First-principles data

Calculations on the S_Se defect in monoclinic Sr5SeS4 (space group C2/m) with r2SCAN+rVV10 with HSE06 band edges yield a (+/0) defect level above the top of the valence band of 0.00 eV and a (+/0) defect level below the bottom of the conduction band of 3.29 eV.

Calculations on the As_Si defect in monoclinic Ba2Si3O8 (space group P21) (2a (0.15, 0.02, 0.39)) with DFT-HSE06 yield a (+/-) defect level above the top of the valence band of 3.67 eV and a (+/-) defect level below the bottom of the conduction band of 2.61 eV.

With DFT-r2SCAN, we obtain for an orthorhombic Fe5Ir(110) slab (space group Cmmm) (outermost layer a half layer of Fe, subsurface Fe, Fe and Ir) a perpendicular relaxation of the outermost iron atoms away from the slab's central plane of -0.31 angstrom.

Calculations on rhombohedral Ca3HgBr8 (space group R-3m) with DFT-HSE06 yield a calculated single-layer band gap of 3.30 eV.